First-principles data

Crystal & Symmetry & System & Functional & Remark & Result \\
\hline
(10$\bar{1}$0) face of GaN whose topmost Ga atoms each carry one NH$_{2}$ and whose topmost N atoms each carry one H & - & band of the antisymmetric Si-C stretch of CH3 bonded to Si (mixed with the rock of CH3 bonded to Si; 2 modes per cell) at the reacting site after the step N-H* + SiMe3(NMe2) → N-SiMe3* + HNMe2, in-plane cell area of 1.0 nm² & PBEsol & not checked against measurements; another conformer than in r2SCAN+rVV10; the product may have lower forms & I$_{IR}$ per cell (E ⊥ surface) 1.9 km/mol \\
amorphous HfF$_{4}$ model & - & ligand transfer F* + SiBr4 → Br* + SiFBr3, which hands Br to a top Hf atom (originally bonded to 6 F), surface area of 1.39 nm² per cell & transition-state theory on HSE06-D3(BJ)//r2SCAN+rVV10 & r2SCAN+rVV10 missed its lab check on barriers; one site of one small amorphous model & lg(r/s⁻¹) per free surface site at 150 °C, starting from the gas at a pressure of 1 Torr -2.4; lg(r/s⁻¹) per free surface site at 250 °C, starting from the gas at a pressure of 1 Torr -2.0; lg(r/s⁻¹) per free surface site at 350 °C, starting from the gas at a pressure of 1 Torr -1.8; log10 of the rate coefficient in s⁻¹ for crossing the activation barrier from the adsorbed state, 150 °C 3.2; log10 of the rate coefficient in s⁻¹ for crossing the activation barrier from the adsorbed state, 250 °C 4.8; log10 of the rate coefficient in s⁻¹ for crossing the activation barrier from the adsorbed state, 350 °C 6.0 \\
planar-constrained hexagonal h-Zn$_{0.67}$Mg$_{0.33}$O with 16.7% of the cations replaced by Ca & - & unstressed, disorder represented by a single Zn$_{24}$Mg$_{16}$Ca$_{8}$O$_{48}$ quasirandom cell & PBEsol & not checked against measurements & energy referenced to the wurtzite polymorph 22.3 meV per formula unit \\
bixbyite diindium trioxide & Ia$\bar{3}$ & point defect $\mathrm{Mo_{In}}$, charge +1, spin 1, on the In site with 6 O at a mean 2.19 Å, about C2 symmetry, nucleus: In with 6 O at 2.17 to 2.27 Å, 3.38 Å from the atom with the most spin, mean of 2 alike & r2SCAN on HSE06 geometries & - & NQCC of ¹¹⁵In 166 MHz; site spin magnetisation (Voronoi-cell integration) 0.012 electrons \\
orthorhombic HfO$_{2}$ (space group Pbca, antipolar) & - & on a (101) polar-phase template at +3% epitaxial strain, each phase in its own minimum-energy orientation & PBEsol & not checked against measurements & energy relative to the polar o-phase (Pca2_1) film -7.9 meV per formula unit \\
ruthenium monoaluminide & Pm$\bar{3}$m & cleavage through a sheet of Si on Ru sites in the (110) plane, 1.99 Si/nm² (1 per 4 in-plane primitive cells), charge-neutral cell, cleaved between planes 2.11 Å apart, Ru and Al in the outermost layer of both faces & r2SCAN & r2SCAN probably overstates the clean faces' magnetism & decohesion energy without relaxation at a separation of 2.2 Å beyond the equilibrium interplanar spacing 4.158 J/m^2; energy per unit area to pull the two halves far apart without relaxation 4.515 J/m^2 \\
OH- and H-passivated Si(100)-2×1 (one of each per dimer, OH lining one side of the row and H the other) & - & C atom (in C8H25N4Zr; bonded to 3 H and N; one of 8 alike) of reacted Zr(NMe2)4 (turned into C8H25N4Zr (with H from the slab, on O)), coverage = 0.85/nm2 & r2SCAN ΔSCF on r2SCAN+rVV10 geometries & not checked against measurements; the surface is metastable, as it has a lower form; other products may be lower & C 1s BE shift relative to the average over 8 C atoms with 3 H and one N neighbor in free Zr(NMe2)4 molecules -0.76 eV; initial-state part of the C 1s shift (relative to C bonded to 3 H and N in gaseous Zr(NMe2)4, a mean over 8 such atoms) 0.49 eV; final-state effect on the C 1s BE shift relative to C bonded to 3 H and N in gaseous Zr(NMe2)4, an average over 8 such atoms -1.25 eV \\
amorphous phase of In-Ga-Zn-O with 2:3:1 cation stoichiometry & - & Zn atom (bonded to 4 O; 2.65 Å from the defect) at interstitial H (charge -1; as a hydroxyl; nearest metals Zn at 2.3 Å, Zn at 2.4 Å, Ga at 2.5 Å, Ga at 2.6 Å and Zn at 2.7 Å) & HSE06 on r2SCAN geometries & such values missed their lab check; a learned potential made the glass; metals trap two of the electrons, and in HSE06 such forms are almost never as stable as charge +1 & ⁶⁷Zn quadrupolar coupling constant C_Q -12.0 MHz \\
bare zinc-blende ZnS(110) & - & surface Zn atom (bonded to 3 S, and to Cl of the adsorbate; 2.2 Å below the adsorbate-free surface's top heavy atom) beside reacted SiCl4 (split into Cl3Si (on S and Zn) and Cl (on Zn)), coverage = 0.82/nm2 & r2SCAN+rVV10 & other products may be lower & bond length d(Zn-S) 2.29 Å; length of the Zn-Cl bond to the adsorbed species 2.39 Å \\
Ti(N(CH$_{3}$)$_{2}$)4(g) + 6SiH$_{2}$I$_{2}$(g) = TiSi$_{2}$(s) + 4SiHI$_{3}$(g) + 4CH$_{3}$NCH$_{2}$(g) + 6H$_{2}$(g) & - & - & ωB97M-V with measured sublimation enthalpies and rev-vdW-DF2's formation energy of the solid & this method missed its lab check & ΔH$_{rxn}$(298 K) 3.40 eV \\
zirconium boride & P6/mmm & point defect $\mathrm{Ir_{Zr}}$ & PBEsol on r2SCAN geometries & not checked against measurements; may not be converged with the cell's size & solution energy of Ir relative to bulk Ir and bulk Zr 5.49 eV \\
perovskite CaTiO3 with 1 Nd for Ca and 1 Al for Ti in 8 formula units & - & one quasi-random cell, stress-free, space group P1, pseudocubic axes a ≤ b ≤ c & r2SCAN+rVV10 & this method missed its lab check; the perovskite cell's tilts and polarity may come from its cation order; the cell is polar, so this may be a frozen ferroelectric's response & a-axis soft-mode frequency 71 cm⁻¹; b-axis soft-mode frequency 71 cm⁻¹; polar soft-mode frequency ω$_{SM}$ along c 101 cm⁻¹; relative contribution of the soft mode to the lattice dielectric constant along a 0.24; soft-mode fraction of the ionic dielectric tensor component ε$_{ion}$,bb 0.32; fraction of the c-axis ionic permittivity due to the soft mode 0.16 \\
(101) surface of α-cristobalite SiO$_{2}$ with a single-silanol density of 4.9 nm⁻² & - & Zr atom (in C6H18N3Zr; bonded to 3 N, and to 2 O of the surface) of the adsorbed product of the step O-Zr(NEtMe)3* + NH3 → O-Zr(NH2)(NEtMe)2* + HNEtMe (earlier: Zr(NEtMe)4 binds at O-H and loses NEtMe as HNEtMe), coverage = 0.61/nm2 & HSE06 ΔSCF on r2SCAN+rVV10 geometries & its lab check passed, but had no case like this; its calibration, in a metal, may not carry over; the product may have lower forms; less sure for a transition metal in a compound & Zr 3d5/2 core ionization energy (relative to the vacuum level of the surface with no adsorbate, calibrated using one experimental peak) 186.20 eV \\
Au_Nb substitutional defect in amorphous NbN & - & averaged over the different sites & PBEsol on r2SCAN geometries & not checked against measurements; a learned potential made the glass; only 1 site gave a value; sites were chosen for an easy hop of the host's atom & barrier to jump into a neighbouring Nb vacancy 0.20 eV \\
monolayer of MoS$_{2}$ to which 11.5 O per nm² have been added & - & recoil ejection of SO2 from the surface, whole SO$_{2}$ group kicked along the outward surface normal, 2 S–O bonds to the surface, group's S atom 3.55 Å below the topmost atom, 1.40 nm² cell, 0 K & r2SCAN & - & mean S-O bond length between it and the substrate before the kick 1.57 Å; mean sulfur-oxygen bond length within the group before the kick 1.42 Å; net charge of the group from Bader analysis before the impulse 1.22 e; q(S) of the kicked atom (Bader partitioning, before recoil) 3.90 e; average QTAIM charge of the O atoms directly bonded to it before the impulse -1.25 e \\
Pt at the Σ5 (310)[001] symmetric tilt grain boundary in fcc Cu & - & one solute atom per 0.81 nm² & RPBE & only its sign in r2SCAN was checked against measurements & Rice-Wang strengthening energy per solute atom (positive = strengthening, negative = embrittling), solute left at its as-cleaved site 0.37 eV \\